LiAg3TiSeS3 (R3m) by GGA-PBEsol → hole mass (harmonic mean over directions) 0.611 m_e, shear modulus (Hill average) 14.63 GPa, Young's modulus (Hill average) 38.91 GPa, highest zone-centre vibration of the computed cell 363.6 cm⁻¹, Poisson's ratio (Hill average) 0.330, longitudinal speed of sound in a polycrystal 3.570 km/s
HfSeH$_2$ (R3m, #160) by BLYP → hole mass (harmonic mean over directions) 0.621 m_e, shear modulus (Hill average) 60.56 GPa, Young's modulus (Hill average) 150.0 GPa, elastic constant C11 205.6 GPa, elastic constant C12 68.65 GPa
LiAuP$_2$ (C2/m, #12) by r2SCAN-L → hole mass (harmonic mean over directions) 0.305 m_e
SnGeSiO$_6$ (P312, #149) by WC (remark: doubtful) → hole mass (harmonic mean over directions) 2.834 m_e
TlNaS (P4/nmm, #129) by DFT-LDA (remark: doubtful) → hole mass (harmonic mean over directions) 0.640 m_e
Ag$_2$TiCl$_6$ (R$\bar{3}$, #148) by AM05 (remark: doubtful) → hole mass (harmonic mean over directions) 1.924 m_e
Ba$_3$SrBi$_2$In$_2$S$_{10}$ (Cm, #8) by r²SCAN → hole mass (harmonic mean over directions) 0.793 m_e, highest zone-centre vibration of the computed cell 344.7 cm⁻¹, energy of mixing from Ba2BiInS5 and Sr2BiInS5 in the Cmc21 structure 0.401 meV/atom
ordered Sn$_{0.2}$Si$_{0.7}$Ge$_{0.1}$ (Cm, #8) by HSE → hole mass (harmonic mean over directions) 0.183 m_e, energy of mixing from SnSi4 and SnGe4 in the C2/m structure 6.405 meV/atom
HfZrTiTeO$_5$ (P1, #1) by rVV10 → hole mass (harmonic mean over directions) 1.126 m_e
BaBi2S4 (R-3m) by r2SCAN+rVV10 → hole mass (harmonic mean over directions) 0.906 m_e
Cd4HgS4Te (Imm2) by GGA-PBEsol (remark: doubtful: the gap is so narrow that the bands may be inverted) → hole mass (harmonic mean over directions) 0.123 m_e
Ca$_2$TaN$_3$ (C2/c, #15) by DFT-LDA → hole mass (harmonic mean over directions) 0.521 m_e
Ba$_3$Ca$_3$Sr$_2$Ta$_4$O$_{18}$ (P$\bar{6}$, #174) by r2SCAN+D3(BJ) (remark: doubtful) → hole mass (harmonic mean over directions) 4.380 m_e
LiAgZnSiSe$_4$ (I$\bar{4}$, #82) by r²SCAN → hole mass (harmonic mean over directions) 0.877 m_e
ordered PbS$_{0.4}$Se$_{0.6}$ (R3m, #160) by GGA-PBEsol → hole mass (harmonic mean over directions) 0.591 m_e
Ga$_2$AlPAs$_2$ (P3m1, #156) by GGA-PBEsol → hole mass (harmonic mean over directions) 0.144 m_e, shear modulus (Hill average) 44.52 GPa, Young's modulus (Hill average) 111.7 GPa, elastic constant C11 144.0 GPa, elastic constant C12 46.95 GPa